1. Ta₂Fe₃Co [P6₃/mmc]: r2SCAN with spin-orbit coupling in second variation orbital moment m_L of the most magnetic atom calculated with r²SCAN 0.046 μ_B
2. FeOsF₈ [C2/m]: r2SCAN with spin-orbit coupling in second variation orbital moment m_L of the most magnetic atom calculated with r²SCAN 0.018 μ_B
3. Ba2MnPoO6 [Fm-3m]: r2SCAN with spin-orbit coupling in second variation orbital moment m_L of the most magnetic atom calculated with r²SCAN -0.021 μ_B
4. MnRuIrGa [F4̄3m]: r2SCAN with spin-orbit coupling in second variation orbital moment m_L of the most magnetic atom calculated with r²SCAN 0.051 μ_B
5. Rb₂MnOsH₆ [P3̄m1]: r2SCAN with spin-orbit coupling in second variation orbital moment m_L of the most magnetic atom calculated with r²SCAN 0.025 μ_B
6. RbRuBr₆ [R3̄m]: r2SCAN with spin-orbit coupling in second variation orbital moment m_L of the most magnetic atom calculated with r²SCAN 0.083 μ_B
7. FeBrF₂ [Immm]: r2SCAN with spin-orbit coupling in second variation orbital moment m_L of the most magnetic atom calculated with r²SCAN 0.035 μ_B
8. MgFe₂PdO₆ [R3]: r2SCAN with spin-orbit coupling in second variation orbital moment m_L of the most magnetic atom calculated with r²SCAN 0.013 μ_B